| Formula | Space group | Case | Method | Remark | Result |
|---|---|---|---|---|---|
| trigonal ordered SnS<sub>0.5</sub>Se<sub>1.5</sub> | P3m1, #156 | -2.25% equibiaxial strain in (0001), other strain components zero | PET-OMat-S+D3(BJ) (machine-learned potential) | - | strain-induced change in total energy 11.46 meV atom⁻¹; mean in-plane normal stress in the tension-positive convention -3.447 GPa |
| hexagonal SnBaGe<sub>3</sub>O<sub>9</sub> | P-6c2, #188 | biaxially strained by +1.2% in the (10-10) plane | rigid-ion Morse (force field) | - | strain-induced change in total energy 2.613 meV atom⁻¹; mean in-plane normal stress in the tension-positive convention 2.167 GPa |
| orthorhombic ordered Si<sub>0.5</sub>Ge<sub>0.5</sub> | Pmna, #53 | biaxially strained by -3% in the (001) plane | Tersoff (force field) | - | strain-induced change in total energy 18.57 meV atom⁻¹; mean in-plane normal stress in the tension-positive convention -4.759 GPa |
| tetragonal Ge<sub>2</sub>CO<sub>2</sub> | I-4m2, #119 | biaxially strained by +0.5% in the (001) plane | SevenNet-l3i5+D3(BJ) (machine-learned potential) | doubtful: it relaxed to a cell whose proportions differ from the given one's by over 8% | strain-induced change in total energy 0.383 meV atom⁻¹; mean in-plane normal stress in the tension-positive convention 0.917 GPa |
| orthorhombic ordered Si<sub>0.125</sub>Ge<sub>0.875</sub> | Pmm2, #25 | biaxially strained by +1% in the (100) plane | CHGNet 0.3.0 (machine-learned potential) | - | strain-induced change in total energy 0.462 meV atom⁻¹; mean in-plane normal stress in the tension-positive convention 0.346 GPa |
| tetragonal ordered Cd<sub>0.5</sub>Zn<sub>0.5</sub>Se | P-4m2, #115 | biaxially strained by +1% in the (001) plane | MACE-MPA-0 (machine-learned potential) | - | strain-induced change in total energy 0.759 meV atom⁻¹; mean in-plane normal stress in the tension-positive convention 0.453 GPa |
| monoclinic CrFeSiGe | P2<sub>1</sub>, #4 | biaxially strained by +1% in the (100) plane | MACE-MPA-0 (machine-learned potential) | - | strain-induced change in total energy 1.982 meV atom⁻¹; mean in-plane normal stress in the tension-positive convention 2.512 GPa |
| WMoS4 | P-6m2 | -1.2% uniaxial strain along [11-20] | PBE+D3(BJ) | - | strain-induced change in total energy 1.949 meV atom⁻¹; axial stress under uniaxial loading (tensile positive) -2.897 GPa |
| rhombohedral Co<sub>3</sub>IrSi<sub>4</sub> | R3, #146 | biaxially strained by -1% in the (0001) plane | GFN1-xTB (tight binding) | - | strain-induced change in total energy 2.111 meV atom⁻¹; mean in-plane normal stress in the tension-positive convention -2.736 GPa |
| spinel cadmium gallium oxide | - | biaxially strained by +1% in the (001) plane | DFT (r2SCAN) | - | strain-induced change in total energy 1.152 meV atom⁻¹; mean in-plane normal stress in the tension-positive convention 1.535 GPa |
| SnPbO<sub>2</sub> | - | two-dimensional crystal, both in-plane lattice constants changed by +4% | DFT-PBE | - | strain-induced change in total energy 19.78 meV atom⁻¹; average in-plane stress (tensile positive) 1.989 N/m |
| orthorhombic AuHO | Aem2, #39 | -2.4% equibiaxial strain in (100), other strain components zero | CHGNet 0.3.0+D3(BJ) (machine-learned potential) | - | strain-induced change in total energy 4.935 meV atom⁻¹; mean in-plane normal stress in the tension-positive convention -3.025 GPa |
| hexagonal VTi<sub>7</sub> | P-6m2, #187 | +2% equibiaxial strain in (0001), other strain components zero | MEAM (force field) | - | strain-induced change in total energy 10.45 meV atom⁻¹; mean in-plane normal stress in the tension-positive convention 4.702 GPa |
| tetragonal Sn<sub>2</sub>Hf<sub>4</sub>SiGeO<sub>16</sub> | P-4m2, #115 | ε_[110] = -1.6%, uniaxial | SevenNet-l3i5 (machine-learned potential) | - | strain-induced change in total energy 1.163 meV atom⁻¹; axial stress under uniaxial loading (tensile positive) -1.843 GPa |
| trigonal ordered Ga<sub>0.5</sub>Al<sub>0.5</sub> | P-3m1, #164 | biaxially strained by +1.2% in the (0001) plane | DFT-PBE | doubtful | strain-induced change in total energy 2.245 meV atom⁻¹ |
| orthorhombic bismuth tungsten oxide | Aea2, #41 | +1.6% uniaxial deformation along [001], cell otherwise fixed | SevenNet-0 (machine-learned potential) | - | strain-induced change in total energy 1.412 meV atom⁻¹; axial stress under uniaxial loading (tensile positive) 1.897 GPa |